First-principles data

According to RPBE//rev-vdW-DF2, the dissociation step *Mo(CO)6 → *Mo(CO)5 + *CO on O/Mo(321) with 10.8 O atoms per nm² already on the surface (simulation cell of 1.67 nm² in the surface plane) (remark: the layer rearranges into a higher form than its reference, and a lower one may exist; any barrier to entering the layer is left out) has a transition-state energy referenced to the vapour-phase reactant of 2.88 eV. According to optB88-vdW//rev-vdW-DF2, the reaction Co(tmeda)Cl2* → Co(CH3N(CH2)CH2CH2N(CH3)CH3)Cl2* + H* on Si-terminated CoSi2(111) precovered with 2.7 N(CH3)2 per nm² (1.49 nm² cell, tmeda: tetramethylethylenediamine) (remark: the same calculation in rev-vdW-DF2 missed its lab check on clean surfaces' barriers; further bonds break past the saddle) has a transition-state energy referenced to the vapour-phase reactant of 0.10 eV. At the r2SCAN+rVV10//rev-vdW-DF2 level, the reaction Ti(N(CH3)2)3(Cp)* → Ti(cyclo[CCHCHCHCH])(N(CH3)2)3* + H* on Si/Ti-terminated C54-TiSi2(131) (axes a < b < c) (remark: the same calculation in rev-vdW-DF2 missed its lab check; the barrier may be too low, as DFT didn't follow the whole path) shows a transition-state energy referenced to the vapour-phase reactant of -2.01 eV. According to RPBE//rev-vdW-DF2, the reaction HI* → H* + I* on Ru(0001) precovered with 1.9 (Cp) per nm² (simulation cell of 1.59 nm² in the surface plane) (remark: any barrier to entering the layer is left out) has a transition-state energy referenced to the vapour-phase reactant of 0.25 eV. According to rev-vdW-DF2, the reaction Rh(acac)(cod)* → Rh(acac)* + cod* on Rh(111) precovered with 5.7 NH per nm² (1.57 nm² cell, acac: acetylacetonate, cod: 1,5-cyclooctadiene) (remark: this method missed its lab check on clean surfaces' barriers; any barrier to entering the layer is left out; only an estimate, as no saddle converged) has a transition-state energy referenced to the vapour-phase reactant of 0.72 eV. At the rev-vdW-DF2 level, the decomposition of IrCl(CO)3* to Ir(CO)3* + Cl* over Al/Ir-terminated IrAl(110) in the presence of coadsorbed C2H5 (3.9 nm⁻²) (simulation cell of 1.02 nm² in the surface plane) (remark: this method missed its lab check on clean surfaces' barriers; the saddle has no imaginary mode on a rigid slab; any barrier to entering the layer is left out) shows a transition-state energy referenced to the vapour-phase reactant of -2.58 eV. At the r2SCAN+rVV10//rev-vdW-DF2 level, bond cleavage in SiH2I2* forming SiH2I* + I* on Si-terminated tetragonal WSi2(112) after preadsorption of 5.6 I atoms nm⁻² (simulation cell of 1.24 nm² in the surface plane) (remark: the same calculation in rev-vdW-DF2 missed its lab check on clean surfaces' barriers; the layer has a lower arrangement that the search missed; the surface itself rearranges; the layer rearranges into a higher form than its reference, and a lower one may exist; may include a further rebuilding of the surface) shows a transition-state energy referenced to the vapour-phase reactant of 1.18 eV and a coverage-induced shift of the transition-state energy from its clean-surface value, both relative to the gas phase of 1.61 eV. At the RPBE//rev-vdW-DF2 level, the reaction AlCl3* → AlCl2* + Cl* on Al/Sc-terminated Al3Sc(111) precovered with 2.5 Me-amd per nm² (2.03 nm² cell, Me-amd: N,N'-dimethylacetamidinate) (remark: the saddle has no imaginary mode on a rigid slab; the layer rearranges into a higher form than its reference, and a lower one may exist; the top lies below the separated reactants or products) shows a transition-state energy referenced to the vapour-phase reactant of -0.22 eV. According to r2SCAN+rVV10//rev-vdW-DF2, SiH2I2(ads) → SiHI2(ads) + H(ads) on Si-terminated TaSi2(10-12), CH3O-precovered at 7.9 nm⁻² (simulation cell of 1.53 nm² in the surface plane) (remark: the same calculation in rev-vdW-DF2 missed its lab check on clean surfaces' barriers; the layer has a lower arrangement that the search missed; the surface itself rearranges; counts from the reactant's rearranged layer; the top may be too high, as its layer is in a higher form than the reactant's; the search may have missed a lower arrangement of the layer; may include a further rebuilding of the surface) has a transition-state energy referenced to the vapour-phase reactant of 1.16 eV. At the RPBE//rev-vdW-DF2 level, the reaction Si2H6* → 2 SiH3* on Si-terminated NiSi2(111) precovered with 7.8 CO per nm² (simulation cell of 1.15 nm² in the surface plane) (remark: the layer has a lower arrangement that the search missed; counts from the reactant's rearranged layer; the top may be too high, as its layer is in a higher form than the reactant's; the layer is metastable) shows a transition-state energy referenced to the vapour-phase reactant of 2.11 eV and a coverage-induced shift of the transition-state energy from its clean-surface value, both relative to the gas phase of 0.85 eV. According to r2SCAN+rVV10//rev-vdW-DF2, H elimination from adsorbed SiH3Cl to adsorbed SiH2Cl on Si-terminated IrSi(011) (lattice axes b < a < c) carrying 5.1 F/nm² (simulation cell of 1.57 nm² in the surface plane) (remark: the same calculation in rev-vdW-DF2 missed its lab check on clean surfaces' barriers; any barrier to entering the layer is left out) has a transition-state energy referenced to the vapour-phase reactant of -0.64 eV. According to rev-vdW-DF2, bond scission in SiH3N(CH3)2* giving SiH2N(CH3)2* + H* on Si-terminated tetragonal MoSi2(112) after adsorption of an additional 16.9 Si atoms nm⁻² (simulation cell of 1.24 nm² in the surface plane) (remark: this method missed its lab check on clean surfaces' barriers; the layer has a lower arrangement that the search missed; the surface itself rearranges; the layer rearranges into a lower form than its reference) has a transition-state energy referenced to the vapour-phase reactant of -0.20 eV.